Simulation summary

Q: What does r²SCAN give for Ca<sub>3</sub>Ni<sub>6</sub>PtB<sub>2</sub> (R-3m, #166)?
A: The nearest neighbours (Ni–B) is 1.99 Å, the nearest neighbours (Ni–Pt) is 2.67 Å, the nearest neighbours (Ca–Ni) is 2.90 Å and the nearest neighbours (Ca–Pt) is 3.00 Å.

Task: estimate the r²SCAN result for TaMnFeGa (F-43m).
Answer: nearest neighbours (Mn–Ga) 2.64 Å, nearest neighbours (Ta–Fe) 2.64 Å and nearest neighbours (Ta–Mn) 2.64 Å

Q: What does r²SCAN give for TiFeCoIn (F-43m)?
A: The nearest neighbours (Fe–In) is 2.65 Å, the nearest neighbours (Ti–Co) is 2.65 Å and the nearest neighbours (Ti–Fe) is 2.65 Å.

Q: What does r²SCAN give for LaNi10Si2 (Immm)?
A: The nearest neighbours (Ni–Si) is 2.32 Å, the nearest neighbours (Ni–Ni) is 2.35 Å and the nearest neighbours (La–Ni) is 2.78 Å.

Task: estimate the r²SCAN result for CsSr<sub>2</sub>GaO<sub>4</sub> (Cmcm, #63).
Answer: nearest neighbours (Ga–O) 1.82 Å, nearest neighbours (Sr–O) 2.48 Å and nearest neighbours (Cs–O) 3.16 Å

Task: estimate the r²SCAN result for Y<sub>4</sub>RuBi (C2/c, #15).
Answer: nearest neighbours (Y–Ru) 2.85 Å and nearest neighbours (Y–Bi) 3.24 Å

Task: estimate the r²SCAN result for La<sub>2</sub>MnIr<sub>3</sub>Si<sub>4</sub> (P-4m2, #115).
Answer: nearest neighbours (Ir–Si) 2.43 Å, nearest neighbours (Mn–Si) 2.50 Å and nearest neighbours (La–Si) 3.21 Å

Q: What does r²SCAN give for GdCdSn<sub>2</sub> (P4/mmm, #123)?
A: The nearest neighbours (Cd–Sn) is 3.25 Å and the nearest neighbours (Gd–Sn) is 3.25 Å.

Task: estimate the r²SCAN result for VNi<sub>5</sub>In (P4/mmm, #123).
Answer: nearest neighbours (Ni–Ni) 2.44 Å, nearest neighbours (V–Ni) 2.44 Å and nearest neighbours (Ni–In) 2.64 Å

Q: What does r²SCAN give for Pd<sub>6</sub>Pt<sub>2</sub>Au<sub>3</sub> (P-1, #2)?
A: The nearest neighbours (Pd–Pt) is 2.74 Å, the nearest neighbours (Pd–Pd) is 2.76 Å and the nearest neighbours (Pd–Au) is 2.79 Å.

Task: estimate the r²SCAN result for AgAu3 (I4/mmm).
Answer: nearest neighbours (Ag–Au) 2.90 Å and nearest neighbours (Au–Au) 2.90 Å

Task: estimate the r²SCAN result for BaCrO<sub>4</sub> (Cmcm, #63).
Answer: nearest neighbours (Cr–O) 1.64 Å and nearest neighbours (Ba–O) 2.70 Å

Task: estimate the r²SCAN result for FeCoAl<sub>2</sub> (I4/mmm, #139).
Answer: nearest neighbours (Co–Al) 2.50 Å and nearest neighbours (Fe–Al) 2.50 Å

Q: What does r²SCAN give for ScPtCu (Cmcm, #63)?
A: The nearest neighbours (Sc–Cu) is 2.68 Å and the nearest neighbours (Pt–Cu) is 2.73 Å.

Task: estimate the r²SCAN result for PdPt<sub>2</sub>Sn<sub>6</sub> (P-3m1, #164).
Answer: nearest neighbours (Pt–Sn) 2.78 Å and nearest neighbours (Pd–Sn) 2.79 Å

Q: What does r²SCAN+U give for TlPb<sub>2</sub>NpBr<sub>8</sub> (P2/m, #10)?
A: The nearest neighbours (Np–Br) is 2.90 Å, the nearest neighbours (Pb–Br) is 2.95 Å and the nearest neighbours (Tl–Br) is 3.25 Å.

Q: What does r²SCAN+rVV10 give for C<sub>14</sub>H<sub>19</sub>BF<sub>2</sub>O<sub>3</sub> (P-1, #2)?
A: The nearest neighbours (C–H) is 1.09 Å, the nearest neighbours (C–O) is 1.29 Å, the nearest neighbours (B–F) is 1.37 Å and the nearest neighbours (C–C) is 1.38 Å.

Task: estimate the r²SCAN+rVV10 result for K<sub>3</sub>AgAu<sub>2</sub>Cl<sub>9</sub> (P-3m1, #164).
Answer: nearest neighbours (Au–Cl) 2.50 Å, nearest neighbours (Ag–Cl) 2.55 Å and nearest neighbours (K–Cl) 3.50 Å

Q: What does r²SCAN give for ScZr<sub>5</sub>Ru<sub>6</sub> (Cmmm, #65)?
A: The nearest neighbours (Zr–Ru) is 2.80 Å and the nearest neighbours (Sc–Ru) is 2.82 Å.

Q: What does r²SCAN+U give for Rb<sub>2</sub>VF<sub>4</sub> (I4/mmm, #139)?
A: The nearest neighbours (V–F) is 2.09 Å and the nearest neighbours (Rb–F) is 2.80 Å.

Task: estimate the r²SCAN result for RbNa<sub>2</sub>ZrF<sub>8</sub> (P2/m, #10).
Answer: nearest neighbours (F–F) 1.95 Å, nearest neighbours (Zr–F) 2.02 Å, nearest neighbours (Na–F) 2.24 Å and nearest neighbours (Rb–F) 2.79 Å

Task: estimate the r²SCAN result for V3Fe (Pm-3n).
Answer: nearest neighbours (V–V) 2.32 Å and nearest neighbours (V–Fe) 2.59 Å

Q: What does r²SCAN+rVV10 give for In<sub>3</sub>Sb<sub>2</sub> (P-3m1, #164)?
A: The nearest neighbours (In–Sb) is 2.98 Å.

Q: What does r²SCAN give for PaPuGe<sub>2</sub>O<sub>8</sub> (I-4m2, #119)?
A: The nearest neighbours (Ge–O) is 1.75 Å, the nearest neighbours (Pa–O) is 2.27 Å and the nearest neighbours (Pu–O) is 2.33 Å.